Computed values

| Crystal | Space group | Case | Theory | Remark | Formation energy [eV atom⁻¹] | experiment |
|---|---|---|---|---|---|---|
| NiCoSi$_2$ | P4/mmm | - | r²SCAN | doubtful: it includes the strain energy of another functional's geometry | -0.3 | - |
| Ge$_3$In$_2$O$_6$ | I4/mmm | - | GGA-PBEsol | - | -0.9 | - |
| C5Si7 | Cm | - | GGA-PBE | doubtful: it includes the strain energy of another functional's geometry | 0.3 | - |
| Rb$_2$Mn$_6$O$_7$ | P4$_2$/mnm | - | PBE+U | - | -1.9 | - |
| V3WS4Se4 | P-6m2 | - | PBE+D3(BJ) | - | -0.8 | - |
| BiTe$_3$ | R3m | - | GGA-PBEsol | - | 0.0 | - |
| In3B5N8 | P3m1 | - | PET-OMat-S (machine-learned potential) | doubtful: it includes the strain energy of another functional's geometry | 0.2 | - |
| MnGaSe$_2$Br | P2/m | - | MACE-MPA-0 (machine-learned potential) | not the ground state | -0.4 | - |
| FeSe2 | P63/mmc | - | revTPSS | doubtful: it includes the strain energy of another functional's geometry | -0.2 | FeSe2 (Pnnm): formation enthalpy = -108.7 kJ/mol (298 K) |
| YSc3InN5 | R3m | - | MACE-MPA-0+D3(BJ) (machine-learned potential) | - | -1.6 | - |
| ReMoWS$_9$ | P3m1 | - | GGA-PBE | - | 0.1 | - |
| InAlAsSb | R3m | - | LAK | - | -0.4 | - |
| Mg$_2$CdPbO$_4$ | P4mm | - | rev-vdW-DF2 | - | -1.7 | - |
| ZrTe$_2$I$_2$ | - | 2D sheet | r2SCAN+SOC | doubtful: it includes the strain energy of another functional's geometry | -0.9 | - |
| cubic RbNiF$_3$ | Pm-3m | - | RPBE | - | -2.3 | - |
| ordered CdSe$_{0.5}$Te$_{0.5}$ | P-4m2 | - | WC | - | -0.5 | - |